Calculated properties

Within PBE0-D3(BJ), the gas-phase reaction VCl3(NHtBu) → VCl3 + NHtBu is found to have a V-N distance to the leaving ligand in the reactant of 1.783 Å, a total Wiberg-Mayer bond order to the leaving ligand of 1.28, a relaxed force constant of the bond that breaks of 406 N/m, a Bader charge on the leaving ligand in the reactant of -0.24 e and an electronic dissociation energy to unrelaxed fragments of 313 kJ/mol.
Within PBE0-D3(BJ), the gas-phase reaction V(NtBu)(NEtMe)3 → V(NtBu)(NEtMe)2 + NEtMe is found to have a V-N distance to the leaving ligand in the reactant of 1.874 Å, a total Wiberg-Mayer bond order to the leaving ligand of 0.85, a relaxed force constant of the bond that breaks of 305 N/m, a Bader charge on the leaving ligand in the reactant of -0.49 e and an electronic dissociation energy to unrelaxed fragments of 332 kJ/mol.